{"compound": "diamond cubic Si", "space_group": "Fd-3m", "system": "B on Si's site next to Pt on Si's site, net spin 0 μB at charge +1 and 1 μB at charge 0", "method": "r2SCAN meta-GGA", "remark": "such barriers missed their lab check, and real ones can be far lower", "Marcus barrier for electron capture in charge state +1 [eV]": 1.25, "classical barrier to hole trapping by the defect in charge state 0, from configuration-coordinate curves [eV]": 0.05, "Marcus barrier height for hole trapping at the defect with charge 0 [eV]": 0.03}